DFT results

[DFT-r2SCAN] (101) Ta4FeRh surface (P4/mcc, tetragonal), 3.9 Å film: mean distance to the nearest neighbour = 2.404 Å, distance between the film's outermost nuclei = 2.836 Å, shortest distance between two atoms = 2.216 Å
[DFT-PBEsol] (11-20) MgY2S3 surface (P-3m1, trigonal), 7.6 Å film: mean distance to the nearest neighbour = 2.549 Å, distance between the film's outermost nuclei = 6.083 Å, shortest distance between two atoms = 2.450 Å
[DFT-r2SCAN] (100) Y4NbN5 surface (I4, tetragonal), 11.2 Å film: mean distance to the nearest neighbour = 2.210 Å, distance between the film's outermost nuclei = 10.57 Å, shortest distance between two atoms = 1.907 Å
[DFT-r2SCAN] (100) FeCoPtNi surface (I-4m2, tetragonal), 3.7 Å film: mean distance to the nearest neighbour = 2.462 Å, distance between the film's outermost nuclei = 1.805 Å, shortest distance between two atoms = 2.448 Å